| Formula | Case | Theory | Remark | Result |
|---|---|---|---|---|
| surface reaction MoOF_ads → MoF_ads + O_ads on Mo(110) with 8.9 × 10¹⁴ cm⁻² of preadsorbed C | 1.12 nm² cell | r2SCAN+rVV10//rev-vdW-DF2 | this method puts whole depositions too far uphill; the surface itself rearranges; the layer rearranges into a higher form than its reference, and a lower one may exist; an adsorbed state may be short-lived; the layer has a lower arrangement that the search missed; may include a further rebuilding of the surface | reaction energy (each species adsorbed separately) -1.01 eV |
| cyclo[C(CHCH3)CHCHCHCH]* + O* → cyclo[C(CHCH2)CHCHCHCH]* + OH* on Ru(10-11) | - | r2SCAN+rVV10//rev-vdW-DF2 | not checked against measurements | reaction energy (each species adsorbed separately) 0.11 eV |
| clean W(110) surface | reaction WOCl4 → WOCl* + Cl* + Cl* + Cl* (in which further bonds part too), 1.13 nm² cell | rev-vdW-DF2//r2SCAN+rVV10 | not checked against measurements; other bonds change too | reaction energy (from the separated reactants to the adsorbed products, with the surface annealed) -6.68 eV |
| surface step SiCl2OC(CH3)(CHC(CH3)(O))* → SiClOC(CH3)(CHC(CH3)(O))* + Cl* on the Co/Si-terminated CoSi(100) surface | - | r2SCAN+rVV10//rev-vdW-DF2 | not checked against measurements; the slab's lower magnetic state isn't used | reaction energy (each species adsorbed separately) 0.18 eV |
| dissociation of adsorbed CH2NH into adsorbed CH2N and an adsorbed H atom on Si-terminated PtSi(011) (axes b < a < c) | - | r2SCAN+rVV10//rev-vdW-DF2 | not checked against measurements | reaction energy (each species adsorbed separately) 0.21 eV |
| reaction Ni(Cp)* + H* → Ni* + CpH* on Al/Ni-terminated NiAl(110) | - | optB88-vdW//rev-vdW-DF2 | this method puts whole depositions too far uphill | reaction energy (each species adsorbed separately) 1.69 eV |
| amorphous SiO2 with 4.1 OH per nm² | reaction Mo(cht)(CO)3 → Mo(cht)(CO)2* + CO (Mo(cht)(CO)3 = tricarbonyl(cycloheptatriene)molybdenum) at a full inhibitor layer of acetic acid (bound by AcOH + OH* → C2H3O2* + H2O; 3.4 per nm²), less one molecule per cell,, 1.45 nm² cell | HSE06-D3(BJ)//r2SCAN+rVV10 | not checked against measurements; one patch of a glass that a learned potential made; the slab has a lower form | reaction energy (from the separated reactants to the separated products) 1.03 eV |
| the reaction AlH2(Me-amd)* → AlH(Me-amd)* + H* on Rh(111) | Me-amd: N,N'-dimethylacetamidinate | r2SCAN+rVV10//rev-vdW-DF2 | this method puts whole depositions too far uphill; a bond is so stretched that an adsorbate may be little more than its pieces; the slab's lower magnetic state isn't used | reaction energy (each species adsorbed separately) -0.13 eV |
| Si(100)-(2×1):H with one H on each dimer atom | etch step F2(g) → F (on a further Si and a further Si) + F (on a further Si), with the surface's Si-Si parted (the first reaction of F2 near the Si-Ge back bond of (*Ge)(*Si)(*SiH)SiH; Ge in place of one of the site's Si neighbours), 1.18 nm² cell | RPBE//r2SCAN+rVV10 | not checked against measurements | reaction energy (from the separated reactants to the product) -4.69 eV |
| amorphous HfO2 film surface with an areal OH density of 6.7/nm² | reaction Hf(NMe2)4 → HfC8H24N4(H)* (in which the surface's O-H bond parts, with what it took from the surface in brackets; Hf(NMe2)4 = tetrakis(dimethylamido)hafnium) at a full inhibitor layer of trichloro(propyl)silane (bound by Si(nPr)Cl3 + H* → SiC3H7Cl2* + HCl; 2.5 per nm²), less one molecule per cell,, 1.19 nm² cell | r2SCAN+rVV10 | not checked against measurements; a product has no bond to the surface, and might desorb; one patch of a glass that a learned potential made | reaction energy (from the separated reactants to the adsorbed products) -1.04 eV |
| amorphous Al2O3 film surface with an areal OH density of 7.2/nm² | reaction OH* + tBuCOOH → O2CtBu* + H2O (tBuCOOH = pivalic acid), 1.11 nm² cell | rev-vdW-DF2//r2SCAN+rVV10 | not checked against measurements; one patch of a glass that a learned potential made; the slab has a lower form | reaction energy (from the separated reactants to the adsorbed products) -1.17 eV; reaction energy (from the separated reactants to the separated products, with the surface annealed) -0.44 eV |
| reaction IrF* → Ir* + F* on Ir(111) precovered with 3.9 CO per nm² | 1.03 nm² cell | rev-vdW-DF2 | this method puts whole depositions too far uphill | reaction energy (each species adsorbed separately) 1.39 eV |